First-principles data

Calculations on neutral Va_Ge (site 2 of 3) in Ca2Pt3NiGe4 (No. 115) (30 atoms per supercell) with PBEsol yield an electronic DOS in a window of about ±0.4 eV centered on the Fermi energy of 0.550 states/eV per atom.
With LDA, we obtain for SrAg2TeS (No. 63) (remark: doubtful: it includes the strain energy of another functional's geometry) an energy of mixing ΔE_mix (reference states: SrAg2Te2 and SrAg2S2, both in space group I4/mmm) of 4.769 meV per atom.
Calculations on Ti9TaPd17 (I4mm) with r2SCAN yield a lattice parameter a of 9.679 Å and a unit cell dimension c of 8.876 Å.
Calculations on K3NaOBr2 (I4mm) with MACE-MPA-0 (machine-learned potential) (remark: doubtful: the cell and its end members may not have kept one structure) yield an energy of mixing ΔE_mix (reference states: K4OBr2 and Na4OBr2, both in space group I4/mmm) of 34.59 meV per atom.
With HSE06, we obtain for Pd3AuZn4 (No. 123) an electronic DOS in a window of about ±0.2 eV centered on the Fermi energy of 0.202 states/eV per atom.
With DD-r2SCANH, we obtain for neutral Va_Hf in Cu2HfBr6 (No. 148) (36 atoms per supercell) a calculated largest gap near EF of 1.597 eV, a total magnetic moment per cell of 4 μ_B and a maximum spin magnetic moment on a single atom of 0.394 μ_B.
Calculations on Bi_Ta in 3R-TaSe2 (No. 160) (doped with 6.25% bismuth) with optB88-vdW yield an electronic DOS in a window of about ±0.4 eV centered on the Fermi energy of 0.544 states/eV per atom.
With HISS, we obtain for the (001) surface of Zr5Te4 (I4/m) (3.8 Å film) (remark: doubtful: the gap is so narrow that the bands may be crossed or inverted) a calculated band-gap energy of 0.12 eV.
With PBEsol, we obtain for InGa3Al2N4P2 (No. 5) (remark: doubtful: it relaxed to a cell whose proportions differ from the given one's by over 8%) a formation enthalpy of -0.44 eV per atom.
With BEEF-vdW, we obtain for the (0 0 1) surface plane of Ti3Cu2Al4 (No. 12) (13.5 Å thick film) a work function Φ of 4.37 eV.
With rVV10, we obtain for neutral Sb_i in YSb4Te7 (No. 164) (36-atom supercell, elemental reference states) an energy of formation of 1.07 eV.
With LDA, we obtain for a 2D form of SbBO3 (No. 2) (2-layer) a valence band maximum below the vacuum level of 6.07 eV.
Calculations on Zr2Pt2GaAl (No. 187) with PBEsol yield an electronic DOS in a window of about ±0.4 eV centered on the Fermi energy of 0.604 states/eV per atom.
With PET-OMAD-S (machine-learned potential), we obtain for Na3LuCl6 (No. 148) (remark: without LO-TO splitting) a highest-frequency Γ mode without LO–TO splitting of 254 1/cm.
Calculations on Se substituting for Cl in CsAgBr2Cl (I4/mmm) (1 in 6) with WC (remark: doubtful: the moment doesn't fit the electron count, so bands are partly filled on this k-mesh) yield a total magnetic moment per cell of 0.776 μ_B and a maximum spin magnetic moment on a single atom of 0.468 μ_B.
Calculations on the (010) surface of Rb4IrO4 (C2/m) (9.7 Å film) with PBEsol (remark: doubtful: two programs disagree under PBEsol) yield a maximum spin magnetic moment on a single atom of 1.130 μ_B.